Q: What does PBEsol on HSE06 geometries give for N on O's site in cubic Y2O3 [Ia-3] (charge 0, spin 1/2, about C1 symmetry, nucleus: Y with 5 O at 2.26 to 2.32 Å and 1 N at 2.29 Å, 2.29 Å from the atom with the most spin)?
A: The local spin population from Voronoi analysis is -0.007 electrons.

Task: estimate the transition-state theory on HSE06-D3(BJ)//r²SCAN+rVV10 result for the reaction N-SiH2(NEt2)* + NH3 → N-SiH2(NH2)* + HNEt2 (co-reactant's ligand exchange; following N-H* + SiH2(NEt2)2 → N-SiH2(NEt2)* + HNEt2; the grafted Si is bonded to one NH of the surface) on NH₂/NH-terminated β-Si₃N₄(0001) (6.0 NH₂ nm⁻², 6.0 NH nm⁻²) (1.50 nm² slab cell) (remark: r2SCAN+rVV10 missed its lab check on barriers).
Answer: log10 of the reaction rate per free site in s⁻¹ from the gas at 1 Torr and 100 °C -13.3, log10 of the reaction rate per free site in s⁻¹ from the gas at 1 Torr and 200 °C -10.1, log10 of the reaction rate per free site in s⁻¹ from the gas at 1 Torr and 300 °C -8.0, log10 of the reaction rate per free site in s⁻¹ from the gas at 1 Torr and 400 °C -6.6, log10 k_ads→TS (k in s⁻¹) at 100 °C -6.1 and log10 k_ads→TS (k in s⁻¹) at 200 °C -2.3